First-principles data

formula, symmetry, method, resistivity times mean free path along worst axis [×10⁻¹⁶ Ω m²]
Pt-Cu-Ga compound Pt₅Cu₄Ga, P4/mmm, DFT (r2SCAN), 13.1
calcium lanthanum ruthenium phosphide CaLa₂Ru₆P₆, Immm, DFT (r2SCAN), 34.3
Y-Pt-Ag compound Y₂PtAg, Pmc2₁, DFT (r2SCAN), 25.8
Y8As3NSe4, R-3m, DFT (r2SCAN), 30.4
Y₅Sb₄Te, Immm, r²SCAN+rVV10, 45.5
Ti6AuZn5, Cmmm, DFT (r2SCAN), 30.8
niobium nickel silicide NbNiSi, Pnma, DFT (r2SCAN), 25.4
Zn-Ga-Al compound ZnGa₃Al, P1̄, DFT (r2SCAN), 10.9